{"formula": "LaPdCuZn", "sg": "R3m, rhombohedral", "case": "-2.4% biaxial strain in the (11-20) plane", "xc": "PBEsol", "wavenumber of the lowest-lying optical phonon at the Brillouin zone centre (negative if imaginary) [cm^-1]": 85.45}
{"formula": "SrAgPtSi2", "sg": "I-4m2, tetragonal", "xc": "LDA", "formation energy per atom [eV atom⁻¹]": -0.63}
{"formula": "Cs2HgSe", "sg": "Fm-3m", "xc": "PET-MAD-S 1.6 (machine-learned potential)", "aggregate compressional wave velocity V_P [km s⁻¹]": 2.030, "shear sound speed (polycrystalline) [km s⁻¹]": 1.036, "Debye temperature from elastic constants [K]": 100.7}
{"formula": "Ba3ZrSnPbO9", "sg": "P3m1, trigonal", "xc": "LDA", "remark": "doubtful: it includes the strain energy of another functional's geometry", "energy relative to the composition-weighted average of Ba3Zr2PbO9 and Ba3Sn2PbO9 in their P-3m1 forms [meV per atom]": -12.93}
{"formula": "BaCaZn2Si2", "sg": "P-3m1, trigonal", "xc": "r²SCAN", "formation energy per atom [eV atom⁻¹]": -0.50}
{"formula": "Al2TeSe4", "sg": "I4/m, tetragonal", "case": "-1% uniaxial strain along [110]", "xc": "G0W0+BSE", "n_BSE(589 nm)": 3.104}
{"formula": "W2CuCS2", "sg": "P3m1, trigonal", "xc": "PET-OMAD-S (machine-learned potential)", "atomic volume [Å^3/atom]": 14.1}
{"formula": "CuRhS2", "sg": "R-3m, rhombohedral", "xc": "optB88-vdW", "atomic volume [Å^3/atom]": 18.6}
{"formula": "LiGaSe2 (LGSe)", "sg": "P-4m2, tetragonal", "xc": "PBEsol", "wavenumber of the lowest-lying optical phonon at the Brillouin zone centre (negative if imaginary) [cm^-1]": 72.25}
{"formula": "CdS (cadmium sulphide)", "sg": "R3m, rhombohedral", "case": "+2.25% biaxial strain in the (0001) plane, other dimensions held", "xc": "PBEsol", "strain-induced change in total energy [meV per atom]": 10.33, "mean in-plane stress (negative in compression) [GPa]": 2.844}
{"formula": "VTa2Mo", "sg": "P4/mmm, tetragonal", "xc": "PET-MAD-S 1.6 (machine-learned potential)", "remark": "without LO-TO splitting", "highest phonon wavenumber at q = 0 (without LO–TO splitting) [cm^-1]": 254}
{"formula": "ScSbS2F2", "sg": "Pmn21, orthorhombic", "xc": "HSE06+D3(BJ)", "shear sound speed (polycrystalline) [km s⁻¹]": 1.914, "Debye temperature from elastic constants [K]": 234.9}
{"formula": "LaYCu2O4", "sg": "P-3m1, trigonal", "xc": "r²SCAN", "wavenumber of the lowest-lying optical phonon at the Brillouin zone centre (negative if imaginary) [cm^-1]": 33.51, "average ε_∞": 4.625, "directionally averaged long-wavelength refractive index": 2.151, "signed birefringence (n_ε − n_ω)": -0.140}
{"formula": "Na2PbSe2", "sg": "P-3m1, trigonal", "xc": "WC", "calculated direct band gap [eV]": 1.519}
{"formula": "Rb4HCl3", "sg": "Cmmm, orthorhombic", "xc": "PBEsol", "remark": "without LO-TO splitting", "highest phonon wavenumber at q = 0 (without LO–TO splitting) [cm^-1]": 469}
{"formula": "ScAuSe2", "sg": "R3m", "xc": "optB88-vdW", "formation energy per atom [eV atom⁻¹]": -0.99}
{"formula": "BaSr2Bi2", "sg": "P-3m1, trigonal", "xc": "PBEsol", "remark": "doubtful: it relaxed to a cell whose proportions differ from the given one's by over 8%", "G_VRH [GPa]": 12.90, "isotropic Young's modulus in the Voigt–Reuss–Hill (VRH) scheme [GPa]": 33.26, "ν_VRH": 0.289, "aggregate compressional wave velocity V_P [km s⁻¹]": 2.715, "shear sound speed (polycrystalline) [km s⁻¹]": 1.478, "Debye temperature from elastic constants [K]": 142.2}
{"formula": "Zn3Ga2O6", "sg": "R3m, rhombohedral", "xc": "PET-OMat-S (machine-learned potential)", "remark": "without LO-TO splitting", "highest phonon wavenumber at q = 0 (without LO–TO splitting) [cm^-1]": 621}
{"formula": "In2SMoO8", "sg": "Cmmm, orthorhombic", "xc": "PBEsol", "hole eff. mass (directional harmonic avg.) [mₑ]": 0.375, "G_VRH [GPa]": 79.79, "isotropic Young's modulus in the Voigt–Reuss–Hill (VRH) scheme [GPa]": 205.3, "ν_VRH": 0.286, "aggregate compressional wave velocity V_P [km s⁻¹]": 6.635}
{"formula": "Hf2Cr3Pt", "sg": "R-3m, rhombohedral", "xc": "WC", "mean density of states in a window of roughly ±0.2 eV centred on E_F [states/eV per atom]": 1.201}
{"formula": "Ta2Si (ditantalum silicide)", "sg": "I4/mcm, tetragonal", "case": "+2.4% uniaxial strain along [100]", "xc": "rSCAN", "mean density of states in a window of roughly ±0.2 eV centred on E_F [states/eV per atom]": 0.502, "strain-induced change in total energy [meV per atom]": 6.687, "σ (uniaxial, tension positive) [GPa]": 5.694}
{"formula": "TiS2 (titanium disulfide)", "sg": "C2/m, monoclinic", "xc": "HSE12", "calculated direct band gap [eV]": 1.171}
{"formula": "LaCu3Ge", "sg": "Cm", "xc": "r²SCAN", "mean density of states in a window of roughly ±0.2 eV centred on E_F [states/eV per atom]": 0.547}
{"formula": "InGaPAs", "sg": "P3m1, trigonal", "xc": "SevenNet-l3i5 (machine-learned potential)", "atomic volume [Å^3/atom]": 25.2}
{"formula": "RuNiCuAl3", "sg": "P4mm, tetragonal", "xc": "rev-vdW-DF2", "mean density of states in a window of roughly ±0.2 eV centred on E_F [states/eV per atom]": 0.378}
{"formula": "rock-salt cesium fluoride", "xc": "LDA", "hole eff. mass (directional harmonic avg.) [mₑ]": 1.884}
{"formula": "ZrAgAl", "sg": "P-6m2", "xc": "r²SCAN", "ρ_0λ within the basal plane [10⁻¹⁶ Ω m²]": 19.32, "ρλ figure of merit for c-axis transport [10⁻¹⁶ Ω m²]": 10.73}
{"formula": "CsCdAs", "sg": "C2/m, monoclinic", "xc": "PET-MAD-S 1.6 (machine-learned potential)", "remark": "doubtful: it relaxed to a cell whose proportions differ from the given one's by over 8%", "atomic volume [Å^3/atom]": 37.5}
{"formula": "Sc2CoAg", "sg": "P4/mmm, tetragonal", "xc": "HSE06", "wavenumber of the lowest-lying optical phonon at the Brillouin zone centre (negative if imaginary) [cm^-1]": 123.9}
{"formula": "Sr2CdTeO6", "sg": "Fm-3m", "xc": "PBEsol", "formation energy per atom [eV atom⁻¹]": -1.99}
{"formula": "V5Pd", "sg": "Cmmm", "case": "-2.25% uniaxial strain along [001]", "xc": "HSE06", "remark": "without LO-TO splitting", "highest phonon wavenumber at q = 0 (without LO–TO splitting) [cm^-1]": 306}
{"formula": "Mg2AuCu", "sg": "Fm-3m, cubic", "xc": "MACE-MPA-0 (machine-learned potential)", "wavenumber of the lowest-lying optical phonon at the Brillouin zone centre (negative if imaginary) [cm^-1]": 81.67}